First-principles data

Q: What does rVV10 give for SrHI$_{3}$O$_{9}$ (P2$_{1}$/c, No. 14)?
A: The volume is 15.1 Å³ per atom.